Relaxed structures from a DFT study of N on O's site near the interface of amorphous HfO2 on amorphous InGaZn4O7

They can include metastable forms and reference structures, such as a clean host or a free molecule. Learned potentials proposed many of the starting structures, and made any amorphous part.

A periodic cell (Ga11Hf40In11O157Zn44), relaxed in r2SCAN:
263
Lattice="11 0 0 0 11 0 0 0 26.5684" pbc="T T T"
O 4.331 8.517 0.114
O 10.928 7.001 0.488
O 2.932 6.361 0.632
O 9.703 9.378 0.847
In 1.536 2.33 0.938
O 6.711 8.869 0.925
Zn 7.283 7.012 1.059
Zn 0.17 10.651 1.097
O 6.155 5.449 1.31
Zn 2.831 8.245 1.443
Zn 5.823 1.672 1.489
O 1.288 4.326 1.484
In 7.966 10.397 1.559
O 5.082 10.859 1.55
O 1.805 9.797 1.695
O 10.885 1.423 2.046
Zn 4.395 5.882 1.966
Zn 10.194 7.816 2.122
O 7.762 1.312 2.284
Zn 3.292 10.876 2.363
Zn 5.491 9.053 2.543
O 2.615 1.686 2.607
O 5.35 3.157 2.584
O 8.881 3.932 2.602
Zn 6.902 4.232 2.687
O 8.451 7.075 2.71
Ga 9.296 2.167 2.764
O 4.194 7.689 2.878
Zn 1.484 5.005 3.252
O 3.46 5.282 3.597
O 0.138 6.415 3.569
O 7.025 9.832 3.579
In 3.752 3.07 3.848
Zn 0.95 1.65 3.865
O 10.21 9.059 3.917
In 9.125 5.491 3.993
Zn 8.162 8.424 4.194
O 4.016 10.433 4.204
Zn 5.856 0.105 4.53
O 9.933 1.658 4.504
O 1.696 3.382 4.471
O 7.152 4.833 4.594
Ga 3.621 6.907 4.595
Ga 0.415 7.868 4.678
O 2.198 8.243 4.785
Zn 10.073 10.729 4.929
O 5.115 1.949 5.073
O 1.235 0.12 5.344
Ga 2.739 9.928 5.371
Zn 6.458 3.28 5.492
O 10.096 4.716 5.747
O 8.207 7.247 5.737
O 4.984 7.371 5.762
Zn 1.091 4.435 5.992
Zn 6.451 6.082 6.025
Zn 9.595 2.817 6.091
O 2.432 5.884 6.156
O 10.87 7.564 6.448
O 8.923 10.397 6.412
O 6.098 10.822 6.533
O 7.803 2.417 6.823
O 5.342 4.42 6.767
Zn 4.791 1.294 6.874
Zn 5.29 8.983 6.859
Ga 1.209 1.017 6.978
O 0.384 2.641 7.033
Zn 8.275 8.731 7.14
Ga 7.725 0.562 7.214
In 9.453 6.108 7.247
O 3.3 9.426 7.153
Zn 3.698 5.077 7.42
Zn 2.453 7.482 7.353
O 0.717 8.334 7.365
O 2.975 1.147 7.601
O 7.523 5.54 7.842
O 6.591 8.519 8.243
In 6.588 3.763 8.447
O 0.913 10.758 8.388
O 5.342 2.111 8.542
O 9.154 7.794 8.655
Zn 0.569 3.579 8.806
O 2.498 4.148 8.813
O 10.473 5.125 8.755
O 3.54 6.77 8.793
Ga 2.938 10.537 8.762
O 8.103 0.253 8.987
Zn 3.368 2.472 9.133
In 10.795 8.873 9.316
In 6.957 6.731 9.478
O 4.662 10.419 9.562
Zn 4.236 8.311 9.732
Ga 0.608 0.68 10.018
O 10.719 2.24 9.97
O 5.521 5.124 9.955
In 6.909 9.785 10.03
O 2.428 0.878 10.328
Zn 5.3 1.225 10.278
O 7.492 3.313 10.431
In 3.415 5.336 10.413
Ga 10.23 5.945 10.353
O 2.554 9.134 10.422
Zn 8.299 1.546 10.454
O 0.407 7.295 10.567
O 5.84 7.995 10.768
O 4.198 2.761 10.934
O 8.436 6.216 10.927
O 10.88 10.284 10.89
O 6.736 0.524 11.271
Zn 5.794 3.774 11.409
O 8.279 9.175 11.531
Zn 8.472 4.412 11.705
O 10.466 4.604 11.667
Zn 1.899 7.776 11.701
In 3.284 10.591 11.84
Zn 10.779 2.693 11.882
O 2.278 4.553 12.057
O 3.706 6.819 12.172
Zn 9.429 10.535 12.151
O 9.176 1.549 12.334
Zn 2.817 2.593 12.325
Zn 8.276 7.529 12.471
Ga 5.166 7.906 12.591
O 4.996 9.746 12.638
O 1.056 1.817 13.031
Zn 0.662 5.352 13.029
Zn 6.566 10.878 13.066
O 5.223 4.1 13.237
O 3.944 1.093 13.257
O 6.578 7.074 13.432
O 1.245 7.183 13.441
Zn 3.51 5.16 13.535
O 8.261 4.122 13.601
O 2.385 9.681 13.714
O 9.433 6.71 13.843
Zn 0.889 10.97 13.82
Ga 8.419 2.285 13.908
O 10.176 10.005 13.915
O 6.688 1.695 13.996
Zn 6.559 5.165 14.025
Zn 10.662 8.119 14.214
O 2.961 3.24 14.413
O 7.209 9.665 14.445
Hf 4.878 2.341 14.635
O 10.998 4.276 14.614
Zn 4.242 10.305 14.607
O 4.583 8.268 14.707
Hf 1.197 2.694 15.044
Hf 2.543 7.888 14.979
O 9.509 1.613 15.27
Hf 9.303 5.281 15.273
O 3.001 5.943 15.306
Hf 6.581 7.927 15.528
Hf 8.83 10.343 15.506
O 1.289 0.735 15.586
O 7.292 5.976 15.652
O 4.767 0.721 15.946
O 0.704 8.129 15.94
O 5.076 3.885 16.011
O 8.174 3.827 16.22
O 8.563 8.399 16.175
O 7.589 0.529 16.596
O 2.973 9.036 16.729
O 1.845 3.411 16.844
O 10.319 10.073 16.845
Hf 3.364 4.848 17.019
O 9.839 6.066 17.021
O 5.29 6.595 16.962
O 5.917 9.14 17.049
Hf 1.378 10.343 17.083
Hf 8.733 2.171 17.232
Hf 6.563 4.776 17.342
Hf 10.26 7.994 17.491
Hf 5.805 0.119 17.639
O 10.207 3.594 18.054
Hf 4.373 7.996 18.061
O 1.884 0.827 18.23
O 7.184 2.903 18.309
O 2.904 6.401 18.277
O 10.081 1.117 18.388
O 4.795 4.379 18.45
Hf 0.831 2.446 18.608
O 0.722 9.135 18.645
O 7.634 5.914 18.692
O 8.899 8.65 18.944
O 4.506 9.986 18.854
O 7.335 0.249 19.057
O 5.044 1.566 19.178
Hf 9.498 5.177 19.181
O 0.105 6.659 19.171
O 2.194 3.906 19.302
Hf 9.201 10.654 19.581
O 5.508 7.516 19.739
Hf 4.126 3.337 20.041
Hf 1.684 5.719 20.136
Hf 7.586 7.722 20.221
Hf 7.093 2.035 20.302
O 8.549 3.664 20.372
Hf 4.289 0.056 20.519
O 0.497 2.102 20.571
Hf 1.096 8.941 20.563
O 2.332 10.488 20.647
O 2.607 7.578 20.732
O 10.806 4.712 20.785
O 8.838 1.145 20.869
O 8.84 6.428 20.944
O 10.732 10.395 21.012
O 3.286 1.795 21.136
O 5.814 3.461 21.106
O 3.514 5.049 21.205
O 8.212 9.539 21.243
O 6.052 0.576 21.45
Hf 9.838 2.769 21.623
Hf 4.616 7.34 21.627
O 4.637 9.447 21.794
Hf 1.531 0.92 21.883
O 10.881 7.933 22.018
O 6.619 7.969 22.107
O 1.318 5.852 22.316
Hf 10.078 5.906 22.496
O 5.689 5.87 22.615
O 7.781 2.551 22.68
Hf 6.485 10.026 22.672
Hf 9.81 9.847 22.841
O 1.503 9.638 22.918
O 10.77 1.125 23.003
O 1.636 3.104 22.96
Hf 6.444 4.054 23.004
Hf 2.839 4.58 23.118
O 10.208 3.933 23.247
O 3.524 7.252 23.348
O 8.173 5.446 23.443
Hf 1.481 7.629 23.43
O 8.196 10.858 23.534
O 2.429 0.883 23.738
O 4.526 3.447 23.654
O 8.779 8.209 23.724
Hf 7.02 7.066 24.055
O 5.641 0.572 24.235
O 10.883 6.679 24.415
O 5.982 8.871 24.471
Hf 0.395 2.431 24.583
Hf 7.655 1.441 24.68
O 10.701 9.63 24.708
O 2.377 5.6 24.822
Hf 4.007 1.818 24.879
Zn 9.022 4.122 24.924
Hf 1.778 10.369 24.923
O 7.097 3.518 24.99
O 9.44 2.033 25.163
O 5.547 6.048 25.228
O 2.087 8.367 25.243
Hf 3.847 7.072 25.446
O 2.286 2.841 25.611
Hf 9.808 8.025 25.607
O 10.852 4.081 25.75
O 3.577 10.95 25.785
O 8.129 6.964 25.863
O 0.775 0.77 26.042
Hf 5.466 10.106 26.089
O 7.215 0.278 26.303
Zn 5.843 4.315 26.295
O 5.043 2.51 26.415
Hf 1.071 5.499 26.442

A periodic cell (Ga22Hf80In22NO313Zn88, charge +5), relaxed in HSE06:
526
Lattice="11 11 0 -11 11 0 0 0 26.5684" pbc="T T T"
O -6.61 8.579 0.099
O 4.351 8.588 0.06
O -0.007 6.967 0.342
O -0.03 18.032 0.525
O 3.023 6.378 0.564
O 2.936 17.444 0.696
In 1.572 2.417 0.811
O 6.804 8.944 0.837
O -4.233 8.92 0.896
O -1.288 9.274 0.907
O -1.244 20.436 0.861
Zn -3.83 7.032 0.966
In 1.427 13.266 0.985
Zn -3.628 18.06 1.049
Zn 0.218 21.714 1.015
O -4.882 5.44 1.33
Zn 2.938 8.248 1.333
Zn 0.154 10.502 1.339
O -4.766 16.485 1.277
O 1.37 4.385 1.393
Zn -8.128 8.338 1.415
Zn 5.823 12.688 1.405
Zn -5.087 12.76 1.433
In -2.976 10.442 1.52
In 8.036 10.478 1.484
O -5.808 10.942 1.492
O 5.02 10.877 1.522
O 1.327 15.295 1.529
O -9.129 9.912 1.62
O -0.098 1.54 1.947
Zn 4.456 5.866 1.873
Zn -0.972 7.456 1.887
Zn 4.367 16.914 1.978
O 1.682 9.407 2.243
Zn -7.62 10.991 2.189
O -0.157 12.387 2.188
Zn -0.799 18.82 2.167
O -3.196 12.343 2.286
O 7.82 12.364 2.256
Zn 5.638 9.151 2.422
Zn -5.438 9.143 2.496
Zn 3.329 10.909 2.47
O -8.324 12.789 2.467
O -5.599 14.241 2.559
Ga -1.68 2.289 2.674
O -2.17 4.04 2.68
Zn -4.161 4.238 2.706
O -2.634 7.089 2.73
O 2.552 12.651 2.666
O 5.343 14.081 2.655
Zn -4.036 15.328 2.688
O -6.705 7.754 2.823
O 4.386 7.753 2.757
O -2.083 14.981 2.785
O -2.547 18.128 2.751
Ga -1.713 13.208 2.872
Zn 1.529 5.19 3.092
O 0.268 6.666 3.338
Zn 1.455 16.055 3.282
O 3.464 5.422 3.592
O -3.905 9.875 3.567
O 7.086 9.898 3.582
Zn 1.01 1.724 3.652
Ga 0.856 8.4 3.662
In -7.226 14.14 3.723
O 3.443 16.375 3.676
O 0.107 17.408 3.696
In 3.692 14.102 3.827
O -0.723 9.283 3.934
Zn 0.924 12.722 3.949
O -6.932 10.452 4.032
O -0.737 20.056 3.96
In -2.078 5.612 4.086
Zn -2.638 8.557 4.144
O 4.024 10.406 4.229
In -1.941 16.59 4.17
O 1.739 3.473 4.313
Zn 8.197 8.486 4.288
O -1.015 1.777 4.398
Ga 3.822 7.109 4.376
Zn -5.137 11.1 4.502
Zn 5.82 11.105 4.532
O 1.697 14.441 4.515
Ga 3.723 18.073 4.488
O -1.068 12.752 4.628
O -3.948 15.864 4.62
O 2.222 19.242 4.65
O -4.001 4.856 4.653
Zn 10.117 10.839 4.664
O 2.282 8.218 4.826
Ga 0.424 18.838 4.818
Zn -0.875 10.839 5.031
O -5.952 12.993 5.024
O -9.679 11.239 5.082
O 4.954 12.993 5.145
Ga -8.242 9.954 5.153
Ga 2.775 9.948 5.431
O 1.288 11.157 5.424
Zn -4.615 14.306 5.456
Zn 6.311 14.297 5.536
O -1.068 4.752 5.694
O -2.619 7.241 5.671
O -2.706 18.114 5.658
Zn 0.826 4.245 5.754
O -5.993 7.38 5.753
O 4.782 7.157 5.907
O -0.986 15.813 5.93
Zn -1.524 2.819 5.995
Zn 0.968 15.458 6.043
Zn -4.676 6.019 6.132
Zn -4.488 17.112 6.126
Zn -1.42 13.923 6.194
O -2.191 10.437 6.331
O 9.134 10.652 6.299
O 1.725 5.858 6.517
O -4.969 10.838 6.518
O 6.134 10.972 6.477
O 2.172 16.837 6.538
O 0.098 18.846 6.62
Ga -9.771 12.173 6.678
Zn -6.316 12.288 6.798
O -3.232 13.411 6.847
O 7.746 13.463 6.786
O 0.329 2.734 6.929
N 0.858 6.687 6.937
Zn -5.819 8.973 6.905
O -7.714 9.6 6.907
O -5.586 15.372 6.863
O 5.263 15.379 6.934
Zn -2.757 8.758 7.04
Zn 4.705 12.38 6.968
O 3.392 9.517 7.117
Ga 7.779 11.588 7.076
Ga 1.235 12.043 7.077
O 0.382 13.653 7.11
In -1.601 6.138 7.249
Ga -3.355 11.561 7.178
Zn 3.438 7.583 7.314
In -1.537 17.477 7.356
Zn -0.799 20.473 7.386
O 1.315 7.659 7.486
Zn 5.528 9.459 7.504
O -8.119 12.222 7.481
Zn 3.6 16.082 7.562
O 2.945 12.126 7.739
Zn 1.873 18.385 7.724
Zn 3.97 4.885 7.88
O -3.552 5.554 7.901
O -10.449 10.934 7.881
O -3.397 16.499 7.959
O -4.385 8.444 8.183
O -1.555 7.956 8.328
O 6.714 8.291 8.391
O 0.822 10.711 8.384
In -4.285 14.603 8.427
Ga -8.4 10.41 8.506
O -5.688 13.023 8.503
In 6.55 14.707 8.532
Zn 0.599 3.679 8.743
O -0.553 5.18 8.721
O 5.339 13.055 8.71
O -0.336 16.376 8.744
O 3.983 6.643 8.848
Ga 2.864 10.393 8.837
Zn 0.632 14.675 8.849
O 3.571 17.709 8.829
O -1.446 19.289 8.793
O -2.976 11.224 8.95
O 7.84 11.288 8.861
O 2.531 4.105 8.955
O 4.758 10.345 9.148
O 2.592 14.975 9.138
O 1.772 19.819 9.136
Zn -7.734 13.321 9.212
Ga 0.293 0.77 9.549
In -4.349 6.582 9.549
Zn 3.505 13.28 9.504
In -4.403 17.464 9.518
In -0.468 8.897 9.717
O -6.831 10.231 9.667
O -0.401 2.403 9.826
Zn -7.02 8.281 9.89
In 7.852 9.3 9.865
Zn 5.984 11.634 9.886
O -8.92 11.754 9.941
In -3.896 9.571 9.951
Ga 0.639 11.681 9.988
Zn -5.621 11.836 9.974
O -0.19 13.26 9.956
O -5.668 15.769 9.985
O 2.644 8.994 10.138
O 5.408 15.936 10.144
Zn 4.585 8.709 10.216
Ga -0.786 5.914 10.358
O 10.138 10.731 10.419
O 2.443 11.689 10.354
Zn 8.483 12.454 10.418
O 7.415 14.14 10.448
O -3.591 14.159 10.438
Ga -0.756 16.846 10.441
In -0.017 19.831 10.362
In 3.373 5.544 10.529
Zn -2.812 12.411 10.519
In 3.325 16.449 10.518
O 0.366 7.278 10.673
O -2.632 6.149 10.779
O -5.11 8.069 10.773
O -2.594 17.061 10.82
O 6.145 7.822 10.958
O -0.056 10.402 11.043
O -6.868 13.099 11.005
O 0.506 17.985 11.122
O -2.304 8.962 11.168
O -4.305 11.212 11.216
O 7.22 10.971 11.275
O 4.249 13.117 11.399
Zn -5.385 14.401 11.386
Zn 5.683 14.42 11.513
O -1.976 19.735 11.526
Zn -2.56 4.328 11.614
O -0.563 4.57 11.614
In -7.777 10.958 11.636
Zn -2.588 15.305 11.688
O -0.564 15.478 11.706
O 3.616 18.278 11.678
Zn -0.191 2.639 11.797
Zn 1.885 8.085 11.752
Zn -0.299 13.587 11.887
O 2.322 4.561 12.022
O -9.5 9.834 12.018
O 4.901 9.682 12.054
In 3.302 10.924 12.128
O 3.712 6.873 12.197
Zn -1.655 10.487 12.187
Zn 9.217 10.578 12.239
O 2.373 15.716 12.241
Zn 1.922 18.976 12.23
O -1.922 12.474 12.336
O 9.181 12.645 12.328
Zn 2.705 13.787 12.344
Zn -2.783 7.445 12.362
Zn -8.19 13.677 12.42
Zn -2.698 18.266 12.503
Ga 5.196 7.937 12.685
Ga -5.96 8.016 12.656
O -6.32 9.825 12.683
O 1.082 12.743 12.944
O 1.083 1.868 12.985
Zn 0.617 5.335 12.969
Zn 6.257 10.857 13.023
Zn -4.692 10.901 13.107
Zn 0.506 16.478 13.08
O -5.812 15.051 13.163
O -4.49 7.112 13.322
O 2.124 9.518 13.262
O 5.141 15.09 13.297
O 1.223 7.095 13.423
O -7.228 12.071 13.44
O -2.826 4.148 13.517
O 6.605 7.015 13.509
Zn 3.531 5.193 13.56
O -2.766 15.077 13.593
Zn -10.082 10.908 13.743
Zn 0.767 10.852 13.697
O -1.631 6.7 13.757
O 6.615 12.708 13.849
O 1.375 18.131 13.824
Zn -4.495 5.203 13.924
O -0.944 9.916 13.894
O 4.201 11.532 13.895
O -4.405 12.702 13.905
Ga 8.338 13.32 13.852
Zn 3.446 15.931 13.905
O -1.403 17.596 13.89
O -0.868 20.996 13.876
Ga -2.648 13.258 13.95
Zn -4.458 16.065 14.067
Zn -0.364 8.038 14.198
O -3.848 9.634 14.329
O 7.144 9.666 14.331
O 2.974 3.335 14.405
O 2.964 13.961 14.364
Zn -0.318 19.146 14.356
O -0.092 4.274 14.533
O 4.568 8.338 14.516
O -6.539 8.097 14.626
Zn -7.01 10.379 14.643
O -0.016 15.183 14.632
Hf -6.176 13.361 14.691
Hf 2.523 7.903 14.836
Hf 4.912 13.297 14.779
O -8.833 9.768 14.91
Hf 1.163 2.768 14.986
Hf 1.121 13.559 15.026
Hf -1.775 5.274 15.208
O -1.494 12.582 15.241
O 9.323 12.577 15.211
O 3.048 6.028 15.312
Zn 4.404 10.241 15.38
Hf 8.746 10.396 15.411
Hf -1.653 16.227 15.384
Hf 2.542 18.719 15.445
Hf -4.496 7.886 15.499
Hf 6.602 7.895 15.504
Hf -2.255 10.27 15.483
O 1.2 11.588 15.451
O -3.768 5.948 15.573
O -10.007 11.935 15.607
O 2.961 16.729 15.563
O -3.647 16.93 15.668
O 0.725 8.193 15.881
O -6.27 11.786 16.002
O -5.897 14.97 15.967
O -2.522 8.357 16.14
O 5.026 14.892 16.088
O -2.514 19.396 16.129
O -2.854 3.817 16.199
O -2.821 14.757 16.207
O 0.624 18.961 16.157
O 4.851 12.03 16.351
O 3.012 9.181 16.524
O -3.462 11.546 16.49
O 7.592 11.498 16.648
O -0.721 21.034 16.616
O 1.853 3.477 16.78
O 5.758 9.28 16.839
O -0.774 10.019 16.845
O 1.803 14.232 16.787
O -1.136 6.059 16.907
O 5.406 6.705 16.944
O -5.17 9.177 16.928
Hf -9.681 10.338 16.878
Hf 3.358 4.871 17.02
O -5.604 6.646 17.008
Hf 1.299 10.305 17.014
O -8.102 8.81 17.181
Hf 8.747 13.158 17.22
Hf 3.336 15.627 17.242
O -1.177 17.056 17.16
Hf -2.279 13.111 17.251
Hf -4.42 4.768 17.355
Hf -4.403 15.777 17.362
Hf -0.761 7.949 17.457
Hf -0.867 19.075 17.502
Hf -5.188 11.127 17.614
Hf 5.918 11.201 17.812
O -0.754 3.557 18.008
O -0.782 14.561 18.048
Hf 4.428 8.028 18.053
O -9.034 11.788 18.053
O 2.966 6.478 18.226
Hf -6.526 7.969 18.176
O 1.863 11.766 18.15
O -0.854 1.086 18.307
O -0.856 12.087 18.338
O -3.796 13.938 18.309
O 7.249 13.901 18.342
O -6.187 15.391 18.411
O 2.989 17.288 18.361
Hf 0.912 2.371 18.485
O 4.897 15.317 18.546
O 0.747 9.062 18.576
Hf 0.85 13.396 18.57
O 0.349 20.454 18.645
O -3.279 5.889 18.675
O -3.362 16.905 18.746
O -2.071 8.622 18.927
O -6.247 9.93 18.939
O 4.623 9.963 18.911
O -3.548 11.342 18.938
O -2.257 19.735 18.904
O 0.132 6.594 19.106
O 7.487 11.319 19.134
O 2.266 3.909 19.197
Hf -1.446 5.11 19.157
O -5.918 12.544 19.16
O 2.318 14.871 19.172
Hf -1.481 16.155 19.197
O 5.128 12.552 19.311
O 0.299 17.931 19.314
Hf -1.754 10.638 19.542
Hf 9.377 10.663 19.583
O 5.546 7.526 19.709
O -5.378 7.443 19.82
Hf -6.845 14.293 19.999
Hf 1.725 5.689 20.104
Hf 4.2 14.297 20.137
Hf 1.821 16.746 20.098
Hf -3.33 7.679 20.24
Hf 7.625 7.704 20.216
Hf -3.858 13.033 20.283
O -2.407 14.682 20.348
O -2.338 3.635 20.405
Hf 7.216 13.031 20.399
Hf 1.07 19.834 20.386
O 0.633 2.02 20.472
Hf 1.141 8.923 20.489
O -8.608 10.384 20.539
Hf -6.658 11.02 20.523
O 2.396 10.442 20.608
Hf 4.361 11.025 20.588
O 0.597 13.103 20.551
O -0.085 4.672 20.745
O 2.637 7.561 20.729
O -0.092 15.726 20.705
O 2.726 18.616 20.666
O -2.092 12.157 20.804
O -2.082 6.377 20.938
O 8.996 12.142 20.907
O -2.036 17.454 20.893
O -0.196 10.404 20.96
O -7.671 12.743 21.108
O -5.149 14.451 21.067
O 5.892 14.476 21.148
O -0.135 21.374 21.052
O 3.53 4.998 21.166
O -2.711 9.536 21.212
O 3.337 12.731 21.231
O 3.568 16.057 21.173
O 8.322 9.528 21.292
O -4.866 11.55 21.402
O 6.145 11.536 21.487
Hf -0.945 2.754 21.554
Hf 4.673 7.343 21.607
Hf -1.089 13.762 21.574
Hf -6.322 7.401 21.656
O 4.719 9.426 21.817
Hf -9.403 11.781 21.827
O -6.309 9.462 21.864
Hf 1.549 11.848 21.852
O -0.056 7.939 21.961
O -0.075 19.013 22.032
O 6.686 7.939 22.082
O -4.303 7.98 22.121
O 1.374 5.856 22.285
O 1.376 16.953 22.293
Hf -0.8 16.936 22.435
Hf -0.855 5.88 22.478
O 5.71 5.867 22.608
O -3.144 13.555 22.637
O -5.302 5.9 22.679
Hf -4.428 10.043 22.667
Hf 6.604 9.982 22.657
O 7.754 13.514 22.695
Hf -1.123 9.819 22.785
Hf 9.86 9.887 22.832
O 1.622 3.123 22.868
O -9.343 9.715 22.937
O 1.489 9.695 22.895
O -0.203 12.244 22.905
Hf -4.495 15.057 22.943
O -0.159 1.108 22.959
O 1.783 14.315 22.997
Hf 6.502 15.077 23.026
Hf 2.876 4.536 23.063
Hf 2.996 15.772 23.141
O -0.761 3.926 23.204
O -0.704 14.966 23.187
O 3.591 7.371 23.317
Hf 1.552 7.651 23.358
O -2.757 16.471 23.382
O 3.519 18.163 23.354
Hf 1.504 18.729 23.419
O -2.786 5.45 23.453
O -2.714 10.858 23.497
O 8.236 10.854 23.583
O -6.411 14.448 23.594
O -2.148 8.195 23.681
O -8.527 11.952 23.724
O 4.575 14.5 23.698
O 2.218 12.004 23.823
O -2.196 19.268 23.766
Hf -3.936 7.078 24.054
Hf -3.888 18.063 24.054
O -5.258 11.603 24.224
O -0.044 6.694 24.343
O 5.653 11.627 24.27
Hf 0.489 13.605 24.433
O -0.061 17.731 24.39
Hf 0.458 2.428 24.5
O -4.929 8.902 24.458
O 6.022 8.87 24.455
Hf -3.195 12.464 24.635
Hf 7.686 12.488 24.628
O 2.489 5.657 24.729
O -0.303 9.695 24.698
O -0.186 20.616 24.687
Hf -6.903 12.845 24.836
Zn -1.924 4.105 24.902
Hf -9.124 10.417 24.91
Hf 3.964 12.864 24.87
O -3.815 14.526 24.938
Zn -1.924 15.193 24.885
O 2.445 16.577 24.94
Hf 1.761 10.374 24.958
O 7.129 14.542 25.012
O -1.512 2.052 25.11
O -1.408 13.039 25.126
O 5.617 6.088 25.222
O 2.089 8.373 25.219
O 2.173 19.41 25.23
O -5.413 6.123 25.279
Hf 3.937 7.13 25.361
O 2.359 2.927 25.513
Hf -1.14 8.044 25.53
Hf 3.853 18.107 25.482
Hf -1.122 19.038 25.597
O -0.071 4.076 25.698
O 3.612 10.952 25.681
O 2.196 13.773 25.7
O -0.135 15.169 25.72
O -7.333 11.004 25.759
O -2.818 7.004 25.865
O -2.784 17.935 25.857
Hf -5.439 10.15 26.048
Hf 5.51 10.173 25.996
O -10.152 11.833 26.004
Zn -5.07 15.356 26.232
Hf 1.166 5.5 26.296
O -3.675 11.316 26.269
O 7.174 11.412 26.337
Zn 5.819 15.346 26.251
O -5.907 13.581 26.386
O 4.956 13.581 26.42
O 0.979 11.447 26.456
Hf 1.103 16.497 26.502
